Simulation summary

[r2SCAN meta-GGA] Ba6Pd2O (P2_1/c): nearest neighbours (Ba–O) = 2.68 Å, nearest neighbours (Ba–Pd) = 3.16 Å
[r2SCAN meta-GGA] Ba3PbTa2O9 (P-3m1): nearest neighbours (Ta–O) = 1.90 Å, nearest neighbours (Pb–O) = 2.44 Å, nearest neighbours (Ba–O) = 2.89 Å
[r2SCAN meta-GGA] Y4GaSe3 (Pm-3m): permittivity at 633 nm (ε1) = -1.0, permittivity at 633 nm (ε2) = 7.5
[r²SCAN+rVV10] ZnGa2TeSe3 (P1): mean Bader basin volume (Zn) = 15.2 Å³, mean Bader basin volume (Ga) = 15.4 Å³, mean Bader basin volume (Te) = 37.0 Å³, mean Bader basin volume (Se) = 31.5 Å³